indium gallium oxide (amorphous, 1 In per 1 Ga), O atom (bonded to 1 In and 2 Ga at 1.83 to 2.12 Å), defect-free, quenched sample 4 by DFT-r2SCAN (remark: such values missed their lab check; a learned potential made the glass) → C_Q(¹⁷O) 6.09 MHz, η_Q 0.40
InGaZnO4 in P2/m, Al on Zn's site next to a vacancy of O, with its cations ordered, on the O site with 3 In + 1 Zn neighbours at a mean 2.12 Å, net spin 0 μB at charge +3 and 1 μB at charge +2 by DFT-r2SCAN (remark: one charge is never the lowest (negative U); the pair isn't bound at some charges; from an extrapolated curve; such barriers missed their lab check, and real ones can be far lower) → classical barrier for electron capture at charge state +3 (configuration-coordinate diagram) 0.04 eV, Marcus barrier for conduction-band electron capture by the +3 charge state 0.06 eV, Marcus barrier height for hole trapping at the defect with charge +2 0.17 eV
freestanding Hf0.5Zr0.5O2 membrane with (101) faces and 6 cation layers, derived from the tetragonal P42/nmc polymorph, indexed on a 3.6 × 3.6 × 5.2 Å cell, Hf and Zr in alternate planes, bare, doped with 2 Gd for Hf and 1 O vacancy per 45 Å² cell, dopants in the outermost cation layer by r2SCAN on r2SCAN+rVV10 geometries (remark: the same calculation in r2SCAN+rVV10 missed its lab check; the doped film is only metastable; the doped film is only metastable with the dopants in the middle) → ΔE_seg with respect to the film centre (negative favours segregation) -0.704 eV per Gd
zinc-blende GaAs, sodium interstitial migration, path: the lowest for long-range travel, charge +1 by DFT-r2SCAN (remark: this method missed its lab check) → activation energy for migration under hydrostatic strain, volume change -1.5% 1.050 eV, activation energy for migration under hydrostatic strain, volume change +1.5% 0.975 eV, lowest migration barrier over all orientations under -2% biaxial strain in the (001) plane 1.065 eV, lowest migration barrier over all orientations under +2% biaxial strain in the (001) plane 0.951 eV, migration energy at -1% strain under uniaxial stress along [110], most favorable orientation 0.996 eV, migration energy at +1% strain under uniaxial stress along [110], most favorable orientation 0.970 eV
exchange reaction WOF4(g) + Al(CH3)3(g) → WO(CH3)F3(g) + Al(CH3)2F(g) by CCSD(T)//ωB97X-D3(BJ) (remark: not checked against measurements) → 298 K reaction enthalpy -70.9 kJ mol⁻¹
single Mo interstitial in a-C:H with 36% H content, mean over cells' lowest sites by DFT-r2SCAN (remark: not checked against measurements; the glass is a bond-switching model; charge or spin leaves the guest in some cells; inside a band) → transition level ε(2+/+) measured from the VBM -0.96 eV
perovskite phase of LaScO3, (110) film at 0% biaxial strain, space group P-1, pseudocubic axes a ≤ b, single domain at 0 K and fixed strain by DFT (LDA) (remark: not checked against measurements) → smallest principal component of the static permittivity tensor 28.3, principal static dielectric constant ε_2 (ε_1 ≤ ε_2 ≤ ε_3) 30.5, largest principal static dielectric constant 31.3
Ni at the Σ3 (111)[1-10] symmetric tilt grain boundary in bcc Mo, substituting on the most compressed Mo site, one solute atom per 0.69 nm² by DFT-r2SCAN (remark: this method missed its lab check) → segregation energy from substitutional solution in bulk molybdenum (negative when the solute is bound) -1.59 eV
gaseous GeMe2(CH2Ph), name: (benzyl)dimethylgermanium by ωB97M-V//ωB97X-D3(BJ) (remark: not checked against measurements) → adiabatic ionisation energy 5.95 eV
single gas-phase pair of neutral He and Cs atoms, lowest electronic state found, relative to the separate atoms by scalar-relativistic LDA (remark: not checked against measurements) → pair interaction energy at an interatomic distance of 0.8 Å 69.72 eV, pair interaction energy at an interatomic distance of 0.9 Å 46.72 eV, pair interaction energy at an interatomic distance of 1 Å 32.40 eV, pair interaction energy at an interatomic distance of 1.1 Å 23.08 eV, pair interaction energy at an interatomic distance of 1.2 Å 16.71 eV, pair interaction energy at an interatomic distance of 1.3 Å 12.18 eV
first transition state in the aqueous cleavage of the Si-O bond of Si(OH)3-OB(OH)2 (a cluster model of borosilicate glass) by water (helped by H3PO4), 3 further explicit waters, etchant at 1 mol/L, associative path; at this point: Si-O forms by ωB97M-V/SMD//B3LYP-D4 → Wiberg bond index of the Si–O bond to the leaving group 0.62, IAO charge on the central Si atom 1.91 e, IAO charge q(O) of the leaving atom -0.87 e, Wiberg index for the partially formed Si-O bond 0.22
the reaction H2* + Cl* → HCl* + H* on Cu(111) by harmonic transition-state theory on RPBE//rev-vdW-DF2 → base-10 logarithm of the per-site forward rate constant in s⁻¹ at 200 °C and unit coverages -0.7, base-10 logarithm of the per-site forward rate constant in s⁻¹ at 300 °C and unit coverages 1.1, base-10 logarithm of the per-site forward rate constant in s⁻¹ at 400 °C and unit coverages 2.3, log10(k_rev/s⁻¹) at 300 °C, per site at unit coverages 7.8